Computed values

LaPt3Sb [I4mm], (1 0 0) slab, 12.5 Å slab by DFT (PBEsol) => work function Φ 3.8 eV
SrH2S2 [P-3m1], neutral Sr vacancy, 45-atom cell by HSE06+D3(BJ) => calculated maximum gap around the Fermi energy 4.256 eV, calculated HOMO-LUMO gap 0.145 eV, M_tot per cell 2 Bohr magnetons